| Formula | Case | Method | Wiberg bond order of the Ag–C bond to the ligand |
|---|---|---|---|
| [Ag(CN)3]²⁻ in aqueous solution | trigonal planar, singlet, ligand bound by 3 C; ligand, in any protonation state: cyanide | ωB97M-V/SMD//B3LYP-D4 with no outer waters | 0.30 |